Computed values

formula & theory & remark & result \\
\hline
isolated C adatom on Os(0001) & r²SCAN+rVV10 & this method missed its lab check on barriers & activation energy for adatom hopping along the easiest direction 0.908 eV \\
isolated Rh adatom on Au(111) & RPBE & the same calculation in r2SCAN+rVV10 missed its lab check on barriers; functionals disagree on its spin & activation energy for adatom hopping along the easiest direction 0.118 eV \\
single Al adatom on 1.5% biaxially tensile-strained Ag(111) & RPBE & not checked against measurements & activation energy for adatom hopping along the easiest direction 0.033 eV; barrier for replacement of a surface-layer atom by the adatom (exchange process) 0.325 eV \\
single Zn adatom on α-quartz SiO2(0001) with 9.7 geminal silanols per nm² & rev-vdW-DF2 & the same calculation in r2SCAN+rVV10 missed its lab check on barriers; the adatom is only metastable, as it can react with the surface & activation energy for adatom hopping along the easiest direction 0.034 eV \\
isolated W_ad on Pt(111) with a 1/4 ML C adlayer & GGA-PBEsol & not checked against measurements; the added element's arrangement is assumed & activation energy for adatom hopping along the easiest direction 1.594 eV \\
isolated Cr adatom on Cu(110) & r²SCAN+rVV10 & this method missed its lab check on barriers & activation energy for adatom hopping along the easiest direction 0.166 eV; adatom migration barrier for hopping in the second most favourable direction 1.096 eV; barrier for replacement of a surface-layer atom by the adatom (exchange process) 0.320 eV \\
isolated Co adatom on Fe(100) & r²SCAN+rVV10 & this method missed its lab check on barriers & activation energy for adatom hopping along the easiest direction 1.110 eV; barrier for replacement of a surface-layer atom by the adatom (exchange process) 1.152 eV \\
a single Re adatom on diamond(111), with one H on each top C atom & HSE06//r²SCAN+rVV10 & the same calculation in r2SCAN+rVV10 missed its lab check on barriers; it may desorb before it hops; the adatom is metastable, as it's lower once it enters or rearranges the surface; it may sink or react before it hops; it has partly or wholly broken a bond of the surface; assumes that the spin changes freely along the path & activation energy for adatom hopping along the easiest direction 1.177 eV \\
one Pb adatom on H/Si(100)-(2×1) with H–Si–Si–H dimers & HSE06//r²SCAN+rVV10 & the same calculation in r2SCAN+rVV10 missed its lab check on barriers; assumes that the spin changes freely along the path & activation energy for adatom hopping along the easiest direction 1.493 eV \\
isolated Zn adatom on Ru(10$\bar{1}$0) & r²SCAN+rVV10 & this method missed its lab check on barriers; the slab's magnetism may be an artefact & activation energy for adatom hopping along the easiest direction 0.312 eV \\
lone Bi ad-atom directly on GaN(10$\bar{1}$0), with no layer in between & GGA-PBEsol & the same calculation in r2SCAN+rVV10 missed its lab check on barriers & activation energy for adatom hopping along the easiest direction 0.644 eV; adatom migration barrier for hopping in the second most favourable direction 1.430 eV \\
a single W adatom on Ir(111) under 1.5% of biaxial tension & RPBE & not checked against measurements & activation energy for adatom hopping along the easiest direction 0.658 eV \\
adsorbed P monomer on clean NiSi(010) (Miller indices referred to the Pnma cell with shortest edge b) & RPBE & the same calculation in r2SCAN+rVV10 missed its lab check on barriers; probably depends on the cell's size; the thin slab distorts; the surface is metastable, as it has a lower form & activation energy for adatom hopping along the easiest direction 0.730 eV; adatom migration barrier for hopping in the second most favourable direction 1.070 eV \\
lone niobium adatom on monolayer WSe$_{2}$ & r²SCAN+rVV10 & this method missed its lab check on barriers; the adatom is metastable, as it's lower once it enters or rearranges the surface; the program warned about an electronic state & activation energy for adatom hopping along the easiest direction 0.403 eV \\
a single Si adatom on V(110) & GGA-PBEsol & the same calculation in r2SCAN+rVV10 missed its lab check on barriers & activation energy for adatom hopping along the easiest direction 0.219 eV \\
adsorbed Ir monomer on compressively strained Al(111) (1.5%, biaxial) & RPBE & not checked against measurements & activation energy for adatom hopping along the easiest direction 0.198 eV; barrier for replacement of a surface-layer atom by the adatom (exchange process) 0.520 eV \\
a single Nb adatom on Pd(111) & r²SCAN+rVV10 & this method missed its lab check on barriers; the slab's magnetism may be an artefact & activation energy for adatom hopping along the easiest direction 0.086 eV \\
lone F ad-atom directly on NiAl(110), with no layer in between & r²SCAN+rVV10 & this method missed its lab check on barriers & activation energy for adatom hopping along the easiest direction 0.092 eV; adatom migration barrier for hopping in the second most favourable direction 0.991 eV \\
isolated Pd adatom on W(100) & GGA-PBEsol & the same calculation in r2SCAN+rVV10 missed its lab check on barriers & activation energy for adatom hopping along the easiest direction 0.790 eV; adatom migration barrier for hopping in the second most favourable direction 0.896 eV \\
a single Au adatom on Mo(211) & GGA-PBEsol & the same calculation in r2SCAN+rVV10 missed its lab check on barriers & activation energy for adatom hopping along the easiest direction 0.247 eV \\
a single P adatom on bare InAs(110) & GGA-PBEsol & the same calculation in r2SCAN+rVV10 missed its lab check on barriers; the adatom is metastable, as it's lower once it enters or rearranges the surface; it may sink or react before it hops; probably depends on the cell's size & activation energy for adatom hopping along the easiest direction 0.516 eV \\
a single Zr adatom on monolayer 1T-HfS2 & r²SCAN+rVV10 & this method missed its lab check on barriers; may depend on the cell and k-mesh; assumes that the spin changes freely along the path & activation energy for adatom hopping along the easiest direction 1.061 eV \\
lone magnesium adatom on monolayer MoTe$_{2}$ & r²SCAN+rVV10 & this method missed its lab check on barriers & activation energy for adatom hopping along the easiest direction 0.075 eV \\
single Pt adatom on 3% biaxially tensile-strained Ti(0001) & RPBE & not checked against measurements & activation energy for adatom hopping along the easiest direction 0.233 eV \\